Simulation summary

According to MACE-MPA-0 (machine-learned potential), the (001) surface of open-framework Si (Si24) [Cmcm] (6.3 Å film, hydrogen-capped) has a surface energy relative to the bulk and H2 molecules of 0.102 J/m².
According to DFT (PBEsol), a (11-20)-oriented surface of hexagonal-diamond germanium [#194] (6.0 Å film, hydrogen-capped) has a surface energy relative to the bulk and H2 molecules of 0.363 J/m².
At the DFT (PBE) level, a (001)-oriented surface of GeSi [#15] (11.1 Å film, hydrogen-capped) (remark: doubtful: it includes the strain energy of another functional's geometry) shows a surface energy relative to the bulk and H2 molecules of 0.447 J/m².
At the SevenNet-l3i5 (machine-learned potential) level, a (110)-oriented surface of Ge3Si [#12] (7.6 Å film, hydrogen-capped) shows a surface energy relative to the bulk and H2 molecules of 0.445 J/m².
At the revPBE level, a (001)-oriented surface of diamond cubic tin (6.6 Å film, hydrogen-capped) shows a surface energy relative to the bulk and H2 molecules of 0.550 J/m².
At the DFT (r2SCAN) level, a (11-20)-oriented surface of Ge3Si2Sn [#156] (4.1 Å film, hydrogen-capped) shows a surface energy relative to the bulk and H2 molecules of 0.218 J/m².
At the DFT (PBEsol) level, the (11-20) surface of 2H-SiC [P63mc] (6.2 Å film, hydrogen-capped) (remark: doubtful: it includes the strain energy of another functional's geometry) shows a surface energy relative to the bulk and H2 molecules of -0.004 J/m².
At the DFT (PBEsol) level, a (10-11)-oriented surface of carbon (C) [#148] (3.9 Å film, hydrogen-capped) shows a surface energy relative to the bulk and H2 molecules of -1.591 J/m².
According to DFT (PBEsol), the (11-20) surface of SnSiGe2 [R3m] (8.2 Å film, hydrogen-capped) has a surface energy relative to the bulk and H2 molecules of 0.256 J/m².
According to DFT (PBEsol), a (0001)-oriented surface of GeSn [#166] (7.1 Å film, hydrogen-capped) has a surface energy relative to the bulk and H2 molecules of 0.413 J/m².
According to DFT (PBE), the (11-20) surface of Sn2GeSi [P3m1] (8.6 Å film, hydrogen-capped) has a surface energy relative to the bulk and H2 molecules of 0.133 J/m².
According to vdW-DF-C09, a (10-10)-oriented surface of tin carbide (SnC) [#186] (9.2 Å film, hydrogen-capped) (remark: doubtful: it includes the strain energy of another functional's geometry) has a surface energy relative to the bulk and H2 molecules of -0.045 J/m².
According to PET-OMat-S (machine-learned potential), the (100) surface of SiSn [Pmm2] (10.5 Å film, hydrogen-capped) has a surface energy relative to the bulk and H2 molecules of 0.134 J/m².
At the DFT (PBE) level, a (11-20)-oriented surface of GeSi2Sn [#160] (6.2 Å film, hydrogen-capped) (remark: doubtful: the reference from which the result counts may be unsound) shows a surface energy relative to the bulk and H2 molecules of 0.145 J/m².